DFT results

- amorphous In-Zn oxide (In:Zn = 1:2), O atom (bonded to 3 In and 1 Zn; 2.93 Å from the defect) at interstitial H (charge +1; as a hydroxyl; nearest metals Zn at 2.3 Å, Zn at 2.4 Å, In at 2.5 Å, Zn at 2.5 Å and Zn at 2.6 Å): LAK on r2SCAN geometries (remark: such values missed their lab check; a learned potential made the glass; the sign means little, as η is near 1) ¹⁷O quadrupolar coupling constant C_Q 2.06 MHz
- low-cristobalite SiO₂(101) carrying 4.9 single silanol (≡Si–OH) sites per nm², etch step (*O)3SiF + HF(g) + H2O(g) → (*O)2SiF2 + *OH + H2O(g) (HF breaking the Si-O back bond, with H2O as the proton's relay; biaxially strained by +2%), lateral cell size: 1.70 nm²: r2SCAN+rVV10 ΔZPE‡ (relative to the adsorbed state) 0.01 eV, vibrational zero-point correction to the saddle-point energy relative to the infinitely separated reactants 0.19 eV, change in zero-point energy on co-adsorption of the two molecules before they react 0.18 eV, zero-point energy correction to the reaction energy from separated reactants to separated products 0.10 eV
- clean (100) surface of TiN, Si atom (bonded to 3 H and N, and to N of the surface) of intact adsorbed SiH3(NMe2), areal coverage of 0.86 per square nanometer: PBEsol ΔSCF on r2SCAN+rVV10 geometries (remark: its lab check passed, but had no case like this) Si 2p3/2 core-level binding energy relative to EF (calibrated against one experimental peak) 101.48 eV
- monoclinic zirconia [P2₁/c], complex formed by a tantalum-on-zirconium substitution and an yttrium-on-zirconium substitution, charge +1, spin 1/2, about C1 symmetry, nucleus: Y with 7 O at 2.18 to 2.36 Å, part of the defect, 2.36 Å from the atom with the most spin: HSE06 (remark: the isotropic part lacks core polarization) ⁸⁹Y hyperfine A-tensor eigenvalue of smallest magnitude 3.19 MHz, intermediate-magnitude principal component of A(⁸⁹Y) 3.32 MHz, ⁸⁹Y HFC principal value (largest in magnitude) 3.62 MHz